Relaxed structures from a DFT study of atomic I adsorbed on Al-terminated γ-TiAl(110) precovered with 7.3 I per nm²

They can include metastable forms and reference structures, such as a clean host or a free molecule. Learned potentials proposed many of the starting structures, and made any amorphous part.

A slab (Al48I11Ti36), relaxed in rev-vdW-DF2 with the first 48 atoms held:
95
Lattice="12.1905 0 0 -4.0635 11.2331 0 0 0 25" pbc="T T F"
Al 0 1.404 6
Al 4.064 1.404 6
Al 8.127 1.404 6
Al 0 4.212 6
Al 4.064 4.212 6
Al 8.127 4.212 6
Al 0 7.021 6
Al 4.064 7.021 6
Al 8.127 7.021 6
Al 0 9.829 6
Al 4.064 9.829 6
Al 8.127 9.829 6
Ti 2.032 0 7.404
Ti 6.095 0 7.404
Ti 10.159 0 7.404
Ti 2.032 2.808 7.404
Ti 6.095 2.808 7.404
Ti 10.159 2.808 7.404
Ti -2.032 5.617 7.404
Ti 2.032 5.617 7.404
Ti 6.095 5.617 7.404
Ti -2.032 8.425 7.404
Ti 2.032 8.425 7.404
Ti 6.095 8.425 7.404
Al 0 1.404 8.808
Al 4.064 1.404 8.808
Al 8.127 1.404 8.808
Al 0 4.212 8.808
Al 4.064 4.212 8.808
Al 8.127 4.212 8.808
Al 0 7.021 8.808
Al 4.064 7.021 8.808
Al 8.127 7.021 8.808
Al 0 9.829 8.808
Al 4.064 9.829 8.808
Al 8.127 9.829 8.808
Ti 2.032 0 10.212
Ti 6.095 0 10.212
Ti 10.159 0 10.212
Ti 2.032 2.808 10.212
Ti 6.095 2.808 10.212
Ti 10.159 2.808 10.212
Ti -2.032 5.617 10.212
Ti 2.032 5.617 10.212
Ti 6.095 5.617 10.212
Ti -2.032 8.425 10.212
Ti 2.032 8.425 10.212
Ti 6.095 8.425 10.212
Al 4.042 1.42 11.626
Al 0.061 1.496 11.616
Al 4.046 4.212 11.616
Al 0.01 6.973 11.61
Al 8.106 7.014 11.593
Al 4.059 7.096 11.613
Al -0.018 9.815 11.636
Al 4.059 9.848 11.641
Al 8.197 9.79 11.587
Al 8.11 1.351 11.747
Al 0.003 4.211 11.683
Al 8.095 4.155 11.658
Ti 10.486 0.026 12.911
Ti 6.042 5.668 12.899
Ti -2.016 8.291 12.939
Ti 2.046 0.089 13.034
Ti 10.123 2.739 13.028
Ti 2.079 5.638 13.047
Ti 10.08 5.551 12.969
Ti 6.007 2.798 13.077
Ti 2.096 2.865 13.111
Ti 1.97 8.422 13.074
Ti 6.132 8.53 13.159
Ti 1.857 11.218 13.171
Al 4.177 10.342 14.184
Al 4.052 6.975 14.3
Al -0.091 6.952 14.395
Al 8.092 7.025 14.361
Al -0.499 9.775 14.425
Al 8.335 9.786 14.422
Al 4.069 1.475 14.533
Al 4.18 4.272 14.463
Al 7.417 4.291 14.767
Al 7.096 1.551 15.149
I 10.159 4.35 15.332
I 10.066 0.996 15.365
Al 1.636 0.744 15.604
Al 1.681 5.027 15.603
I 1.721 9.563 15.729
I 5.163 8.686 16.134
I 0.613 2.834 17.027
I 7.563 6.038 16.988
I 3.852 4.981 17.23
I -3.575 9.995 17.202
I 3.771 0.964 17.29
I 0.074 6.667 17.255
I 7.344 1.817 17.735

A slab (Al48I11Ti36), relaxed in rev-vdW-DF2 with the first 48 atoms held:
95
Lattice="12.1905 0 0 -4.0635 11.2331 0 0 0 25" pbc="T T F"
Al 0 1.404 6
Al 4.064 1.404 6
Al 8.127 1.404 6
Al 0 4.212 6
Al 4.064 4.212 6
Al 8.127 4.212 6
Al 0 7.021 6
Al 4.064 7.021 6
Al 8.127 7.021 6
Al 0 9.829 6
Al 4.064 9.829 6
Al 8.127 9.829 6
Ti 2.032 0 7.404
Ti 6.095 0 7.404
Ti 10.159 0 7.404
Ti 2.032 2.808 7.404
Ti 6.095 2.808 7.404
Ti 10.159 2.808 7.404
Ti -2.032 5.617 7.404
Ti 2.032 5.617 7.404
Ti 6.095 5.617 7.404
Ti -2.032 8.425 7.404
Ti 2.032 8.425 7.404
Ti 6.095 8.425 7.404
Al 0 1.404 8.808
Al 4.064 1.404 8.808
Al 8.127 1.404 8.808
Al 0 4.212 8.808
Al 4.064 4.212 8.808
Al 8.127 4.212 8.808
Al 0 7.021 8.808
Al 4.064 7.021 8.808
Al 8.127 7.021 8.808
Al 0 9.829 8.808
Al 4.064 9.829 8.808
Al 8.127 9.829 8.808
Ti 2.032 0 10.212
Ti 6.095 0 10.212
Ti 10.159 0 10.212
Ti 2.032 2.808 10.212
Ti 6.095 2.808 10.212
Ti 10.159 2.808 10.212
Ti -2.032 5.617 10.212
Ti 2.032 5.617 10.212
Ti 6.095 5.617 10.212
Ti -2.032 8.425 10.212
Ti 2.032 8.425 10.212
Ti 6.095 8.425 10.212
Al 8.118 1.368 11.579
Al -0.011 4.181 11.645
Al 8.126 4.247 11.559
Al 4.044 6.995 11.62
Al 8.147 7.059 11.613
Al 0.037 9.818 11.591
Al 4.051 9.797 11.603
Al 0.004 1.426 11.694
Al 4.079 1.417 11.668
Al 4.059 4.21 11.736
Al -0.012 7.003 11.66
Al 8.136 9.865 11.654
Ti 9.988 2.82 12.945
Ti 6.154 5.676 12.899
Ti 6.178 2.77 12.955
Ti 10.103 5.646 12.999
Ti -2.024 8.447 12.985
Ti 6.164 8.437 13.019
Ti -1.987 11.231 12.972
Ti 10.124 0.042 13.066
Ti 1.91 5.552 13.146
Ti 1.995 8.348 13.11
Ti 2.054 11.168 13.059
Ti 2.062 2.787 13.181
Al -0.132 9.811 14.234
Al 4.251 9.776 14.244
Al 4.089 6.938 14.336
Al 8.037 1.445 14.438
Al -0.298 4.146 14.395
Al 8.09 4.228 14.36
Al 4.836 1.548 14.869
Al 5.25 4.276 14.88
Al 0.351 6.934 14.863
Al 7.133 9.856 15.113
Al 10.695 1.452 15.31
Al 6.656 6.922 15.26
I 1.63 1.007 15.396
I -2.448 7.136 15.353
I 2.65 4.388 15.62
I 2.056 9.789 15.776
I -0.729 3.437 17.037
I 7.355 4.76 17.049
I 8.598 0.958 17.126
I 4.593 7.406 17.087
I 4.686 1.588 17.487
I 0.529 7.032 17.53
I 7.935 9.73 17.58

A slab (Al48I11Ti36), relaxed in rev-vdW-DF2 with the first 48 atoms held:
95
Lattice="12.1905 0 0 -4.0635 11.2331 0 0 0 25" pbc="T T F"
Al 0 1.404 6
Al 4.064 1.404 6
Al 8.127 1.404 6
Al 0 4.212 6
Al 4.064 4.212 6
Al 8.127 4.212 6
Al 0 7.021 6
Al 4.064 7.021 6
Al 8.127 7.021 6
Al 0 9.829 6
Al 4.064 9.829 6
Al 8.127 9.829 6
Ti 2.032 0 7.404
Ti 6.095 0 7.404
Ti 10.159 0 7.404
Ti 2.032 2.808 7.404
Ti 6.095 2.808 7.404
Ti 10.159 2.808 7.404
Ti -2.032 5.617 7.404
Ti 2.032 5.617 7.404
Ti 6.095 5.617 7.404
Ti -2.032 8.425 7.404
Ti 2.032 8.425 7.404
Ti 6.095 8.425 7.404
Al 0 1.404 8.808
Al 4.064 1.404 8.808
Al 8.127 1.404 8.808
Al 0 4.212 8.808
Al 4.064 4.212 8.808
Al 8.127 4.212 8.808
Al 0 7.021 8.808
Al 4.064 7.021 8.808
Al 8.127 7.021 8.808
Al 0 9.829 8.808
Al 4.064 9.829 8.808
Al 8.127 9.829 8.808
Ti 2.032 0 10.212
Ti 6.095 0 10.212
Ti 10.159 0 10.212
Ti 2.032 2.808 10.212
Ti 6.095 2.808 10.212
Ti 10.159 2.808 10.212
Ti -2.032 5.617 10.212
Ti 2.032 5.617 10.212
Ti 6.095 5.617 10.212
Ti -2.032 8.425 10.212
Ti 2.032 8.425 10.212
Ti 6.095 8.425 10.212
Al 0.022 1.357 11.609
Al 8.13 1.391 11.583
Al 0 4.209 11.587
Al 4.062 4.218 11.637
Al 8.151 4.236 11.59
Al -0.004 7.046 11.587
Al -0.003 9.869 11.621
Al 4.058 1.419 11.69
Al 4.063 7.008 11.693
Al 8.137 7.052 11.672
Al 4.058 9.799 11.678
Al 8.12 9.801 11.678
Ti 10.212 2.812 12.911
Ti 6.11 0.036 13.031
Ti 1.988 2.827 12.956
Ti 6.14 2.887 12.971
Ti -1.963 5.648 12.973
Ti 1.941 5.61 13.01
Ti 6.166 5.64 13.001
Ti 2.012 8.406 13.008
Ti -2.048 11.187 13.05
Ti 6.084 11.153 12.991
Ti 6.046 8.397 13.12
Ti -2.025 8.458 13.091
Al -0.28 1.446 14.309
Al 8.139 1.405 14.285
Al 8.314 4.263 14.331
Al 3.9 4.333 14.357
Al 0.013 7.019 14.392
Al 0.128 9.884 14.396
Al -0.145 4.235 14.517
Al 3.274 9.8 14.903
Al 3.01 6.964 15.094
Al 9.271 6.776 15.156
Al 5.61 0.952 15.408
I 2.126 1.523 15.382
I 6.061 6.685 15.452
Al -2.582 9.508 15.489
I 5.929 10.109 15.547
I 8.762 2.672 16.578
I 4.868 3.239 16.745
I -0.201 8.446 16.839
I 0.162 4.19 17.11
I 2.552 10.87 17.527
I 8.935 6.338 17.694
I 3.164 6.849 17.692
I -3.384 10.418 17.792

A slab (Al48I11Ti36), relaxed in rev-vdW-DF2 with the first 48 atoms held:
95
Lattice="12.1905 0 0 -4.0635 11.2331 0 0 0 25" pbc="T T F"
Al 0 1.404 6
Al 4.064 1.404 6
Al 8.127 1.404 6
Al 0 4.212 6
Al 4.064 4.212 6
Al 8.127 4.212 6
Al 0 7.021 6
Al 4.064 7.021 6
Al 8.127 7.021 6
Al 0 9.829 6
Al 4.064 9.829 6
Al 8.127 9.829 6
Ti 2.032 0 7.404
Ti 6.095 0 7.404
Ti 10.159 0 7.404
Ti 2.032 2.808 7.404
Ti 6.095 2.808 7.404
Ti 10.159 2.808 7.404
Ti -2.032 5.617 7.404
Ti 2.032 5.617 7.404
Ti 6.095 5.617 7.404
Ti -2.032 8.425 7.404
Ti 2.032 8.425 7.404
Ti 6.095 8.425 7.404
Al 0 1.404 8.808
Al 4.064 1.404 8.808
Al 8.127 1.404 8.808
Al 0 4.212 8.808
Al 4.064 4.212 8.808
Al 8.127 4.212 8.808
Al 0 7.021 8.808
Al 4.064 7.021 8.808
Al 8.127 7.021 8.808
Al 0 9.829 8.808
Al 4.064 9.829 8.808
Al 8.127 9.829 8.808
Ti 2.032 0 10.212
Ti 6.095 0 10.212
Ti 10.159 0 10.212
Ti 2.032 2.808 10.212
Ti 6.095 2.808 10.212
Ti 10.159 2.808 10.212
Ti -2.032 5.617 10.212
Ti 2.032 5.617 10.212
Ti 6.095 5.617 10.212
Ti -2.032 8.425 10.212
Ti 2.032 8.425 10.212
Ti 6.095 8.425 10.212
Al 0.01 1.442 11.598
Al 8.118 1.385 11.634
Al 0.003 4.24 11.595
Al 4.093 4.205 11.608
Al 8.11 4.205 11.648
Al 8.13 6.978 11.59
Al 0.005 9.838 11.639
Al 8.136 9.827 11.552
Al 4.057 1.388 11.675
Al 0.023 7.037 11.677
Al 4.063 7.035 11.678
Al 4.053 9.807 11.724
Ti -2.108 8.468 12.93
Ti 6.163 11.221 12.87
Ti 1.937 0.024 13.012
Ti 6.11 2.723 13.025
Ti 10.155 2.888 12.979
Ti -1.986 5.619 12.995
Ti 2.036 5.602 13.01
Ti 6.099 5.609 12.997
Ti 6.202 8.397 12.997
Ti 1.994 2.799 13.053
Ti 1.955 11.176 13.144
Ti 2.027 8.442 13.204
Al 3.922 4.152 14.252
Al 8.377 1.324 14.411
Al -0.436 1.43 14.356
Al 0.001 4.265 14.361
Al 8.182 7.075 14.383
Al 8.135 9.822 14.375
Al -0.247 9.864 14.432
Al -0.581 7.125 14.682
Al 4.707 1.37 14.938
Al 5.422 9.972 15.033
Al 5.248 7.241 15.094
I 6.297 4.186 15.393
Al 9.8 3.782 15.525
I 1.999 6.722 15.513
I 1.876 1.344 15.572
I 2.745 10.091 15.663
I 8.84 6.07 16.869
I -0.737 8.954 16.983
I 7.283 10.183 17.075
I 8.654 1.946 17.18
I -0.128 4.062 17.188
I 4.746 1.574 17.579
I 4.944 6.945 17.651

A slab (Al48I10Ti36), relaxed in rev-vdW-DF2 with the first 48 atoms held:
94
Lattice="12.1905 0 0 -4.0635 11.2331 0 0 0 25" pbc="T T F"
Al 0 1.404 6
Al 4.064 1.404 6
Al 8.127 1.404 6
Al 0 4.212 6
Al 4.064 4.212 6
Al 8.127 4.212 6
Al 0 7.021 6
Al 4.064 7.021 6
Al 8.127 7.021 6
Al 0 9.829 6
Al 4.064 9.829 6
Al 8.127 9.829 6
Ti 2.032 0 7.404
Ti 6.095 0 7.404
Ti 10.159 0 7.404
Ti 2.032 2.808 7.404
Ti 6.095 2.808 7.404
Ti 10.159 2.808 7.404
Ti -2.032 5.617 7.404
Ti 2.032 5.617 7.404
Ti 6.095 5.617 7.404
Ti -2.032 8.425 7.404
Ti 2.032 8.425 7.404
Ti 6.095 8.425 7.404
Al 0 1.404 8.808
Al 4.064 1.404 8.808
Al 8.127 1.404 8.808
Al 0 4.212 8.808
Al 4.064 4.212 8.808
Al 8.127 4.212 8.808
Al 0 7.021 8.808
Al 4.064 7.021 8.808
Al 8.127 7.021 8.808
Al 0 9.829 8.808
Al 4.064 9.829 8.808
Al 8.127 9.829 8.808
Ti 2.032 0 10.212
Ti 6.095 0 10.212
Ti 10.159 0 10.212
Ti 2.032 2.808 10.212
Ti 6.095 2.808 10.212
Ti 10.159 2.808 10.212
Ti -2.032 5.617 10.212
Ti 2.032 5.617 10.212
Ti 6.095 5.617 10.212
Ti -2.032 8.425 10.212
Ti 2.032 8.425 10.212
Ti 6.095 8.425 10.212
Al 4.055 1.401 11.646
Al 4.046 4.189 11.612
Al 0.007 6.997 11.649
Al 8.146 6.992 11.568
Al 4.053 7.061 11.591
Al 0.007 9.818 11.631
Al 8.167 9.852 11.581
Al 8.109 1.381 11.694
Al 0.015 1.461 11.659
Al -0.001 4.205 11.7
Al 8.12 4.157 11.653
Al 4.048 9.859 11.672
Ti 10.257 0.013 12.931
Ti 6.074 5.624 12.873
Ti 6.205 8.403 12.914
Ti 1.991 0.048 13.031
Ti 10.108 5.57 13.011
Ti 2.096 5.655 13.044
Ti -2.085 8.371 12.983
Ti 6.037 2.779 13.107
Ti 10.103 2.754 13.059
Ti 2.103 2.851 13.116
Ti 2.014 8.426 13.161
Ti 1.999 11.221 13.155
Al 4.222 6.995 14.27
Al -0.222 9.814 14.286
Al 4.186 4.263 14.444
Al -0.05 7.033 14.434
Al 8.048 7.046 14.368
Al 4.557 9.661 14.378
Al 8.177 9.783 14.423
Al 4.053 1.399 14.479
Al 7.45 4.379 14.777
Al 6.971 1.774 15.315
I 9.768 0.982 15.444
I 10.173 4.351 15.395
Al 1.54 0.654 15.577
Al 1.706 5.09 15.599
I 2.491 9.802 15.905
I 0.744 2.837 17.015
I 7.517 6.228 16.952
I 3.68 0.443 17.225
I 3.884 5.168 17.191
I 0.131 6.812 17.232
I 8.229 10.04 17.185
I 7.055 2.133 17.873
